| formula | symmetry | system | functional | result |
|---|---|---|---|---|
| Ti6AlSiC4 | P-6m2 | +3% biaxial strain in the (0001) plane, other dimensions held | PET-OMat-S (machine-learned potential) | strain energy 27.13 meV/atom; ⟨σ_∥⟩ (tension positive) 10.98 GPa |
| Sn | P63/mmc | - | GFN1-xTB (tight binding) | lowest optical phonon frequency at Γ (imaginary shown as negative) 24.38 cm⁻¹ |
| ruthenium tribromide | - | two-dimensional crystal | HSEsol | electron affinity χ 5.3 eV |
| Sc5AlN6 | C2/m | - | r2SCAN | average electron effective mass 0.26 m_0 |